Compound, Symmetry, System, Theory, Remark, Result
Hf2NbTiN2, No. 38, -, PET-MAD-S 1.6 (machine-learned potential), without LO-TO splitting, highest optical phonon frequency at Γ 597 cm⁻¹
Sr3SiO5, No. 215, -, rigid-ion Morse (force field), without LO-TO splitting, highest optical phonon frequency at Γ 903 cm⁻¹
GaAl2B2N5, No. 8, "[001], [010] shear strain component = +1.8%", r2SCAN meta-GGA, -, calculated Eg (direct) 3.603 eV
magnesite (MgCO3), -, uniaxially strained by -1.5% along [1-100], HSE06 hybrid DFT, -, calculated Eg (direct) 7.611 eV
B5As2Sb3, No. 44, -, r²SCAN+rVV10, -, calculated Eg (direct) 0.885 eV
CuAlTe2, R3m, -, DFT (PBEsol), -, volume 26.9 Å3/atom
Ta3Pt4, I4/mmm, -, HISS, -, lowest zone-center optical phonon frequency (negative if imaginary) 76.45 cm⁻¹
MnSnTaS6, No. 156, -, DFT-LDA, -, volume 18.6 Å3/atom